Simulation summary

tantalum carbide (Ta2C) (P-3m1), B bound to the Ta vacancy
functional: r2SCAN meta-GGA
remark: not checked against measurements
log10 of the vacancies per host atom needed to trap half of the B (100 °C): -20.2
log10 of the vacancies per host atom needed to trap half of the B (400 °C): -11.6
log10 of the vacancies per host atom needed to trap half of the B (800 °C): -7.7